Relaxed structures from a DFT study of the reaction Si3H8* + F* → SiH3SiH2SiH2* + HF* on Si-terminated MnP-type RhSi(011) (axes b < a < c) precovered with 10.1 F per nm²

They can include metastable forms and reference structures, such as a clean host or a free molecule. Learned potentials proposed many of the starting structures, and made any amorphous part.

A slab (F16Rh48Si48), relaxed in rev-vdW-DF2 with the first 48 atoms held:
112
Lattice="13.2151 0 0 -5.5688 11.9845 0 0 0 27.5" pbc="T T F"
Si 12.645 1.027 6
Si 5.431 1.414 6
Si 7.949 4.023 6
Si 0.735 4.41 6
Si 3.253 7.019 6
Si 9.255 7.406 6
Si -1.443 10.016 6
Si 4.559 10.403 6
Rh 10.353 0.718 6.726
Rh 1.421 2.201 6.726
Rh 5.657 3.714 6.726
Rh 9.94 5.197 6.726
Rh 0.961 6.71 6.726
Rh 5.244 8.194 6.726
Rh -3.735 9.707 6.726
Rh 0.548 11.19 6.726
Rh 3.475 0.243 6.992
Rh 7.711 1.756 6.992
Rh -1.221 3.239 6.992
Rh 3.015 4.752 6.992
Rh 7.298 6.235 6.992
Rh -1.681 7.748 6.992
Rh 2.602 9.231 6.992
Rh 6.838 10.744 6.992
Si 3.701 2.543 7.718
Si 9.702 2.93 7.718
Si -0.995 5.539 7.718
Si 5.006 5.926 7.718
Si 7.524 8.535 7.718
Si 0.31 8.922 7.718
Si 2.828 11.531 7.718
Si -4.386 11.918 7.718
Si 0.161 2.173 8.795
Si 6.162 2.559 8.795
Si 8.68 5.169 8.795
Si 1.466 5.556 8.795
Si 3.984 8.165 8.795
Si -3.23 8.552 8.795
Si -0.712 11.161 8.795
Si 5.289 11.548 8.795
Rh 6.848 0.35 9.521
Rh 11.084 1.863 9.521
Rh 2.152 3.346 9.521
Rh 6.388 4.859 9.521
Rh -2.544 6.343 9.521
Rh 1.692 7.856 9.521
Rh 5.975 9.339 9.521
Rh -3.004 10.852 9.521
Rh 4.224 1.38 9.714
Rh 8.431 2.91 9.746
Rh -0.453 4.413 9.742
Rh 3.756 5.934 9.745
Rh 8.036 7.353 9.75
Rh 7.553 11.913 9.707
Rh -0.936 8.95 9.824
Rh 3.359 10.362 9.759
Si 8.245 9.711 10.427
Si 9.123 0.71 10.467
Si 1.926 1.077 10.466
Si 4.422 3.709 10.483
Si 10.453 4.082 10.471
Si -0.283 6.728 10.522
Si 5.771 7.097 10.527
Si 1.101 10.093 10.5
Si 5.593 0.373 11.625
Si 6.987 3.697 11.632
Si 9.365 6.404 11.639
Si 2.312 6.742 11.629
Si 11.637 0.764 11.685
Si 0.936 3.411 11.687
Si 4.703 9.386 11.683
Si -2.435 9.731 11.677
Rh -1.406 3.112 12.136
Rh 6.771 10.541 12.135
Rh 3.247 0.149 12.184
Rh 7.645 1.474 12.247
Rh 2.951 4.483 12.189
Rh -1.834 7.435 12.17
Rh 2.386 9.015 12.164
Rh 7.025 6 12.316
Rh 8.813 8.685 12.349
Rh 0.674 1.136 12.427
Rh 4.969 2.587 12.424
Rh 4.551 7.185 12.437
Rh -0.19 10.167 12.386
Rh 4.151 11.668 12.408
Rh 9.254 4.14 12.463
Rh 0.276 5.609 12.483
Si 9.891 1.951 13.267
Si 2.703 2.263 13.296
Si -4.239 10.937 13.256
Si 5.556 4.557 13.666
Si -1.88 4.943 13.68
Si 7.348 0.283 14.264
F -2.415 6.411 14.276
Si 0.622 7.101 14.26
F 1.983 8.055 14.279
F 0.516 11.18 14.337
Si 7.181 7.003 14.435
F -0.46 8.318 14.412
F 4.415 5.436 14.47
F 8.496 7.94 14.648
F 5.958 8.036 14.688
F 2.963 11.221 14.675
F 10.077 1.841 14.861
F 2.532 2.421 14.887
F 6.283 3.822 14.897
F -4.093 10.863 14.856
F -1.538 4.28 15.103
F 7.095 1.145 15.573
F 7.237 6.106 15.746
F 0.684 6.406 15.687
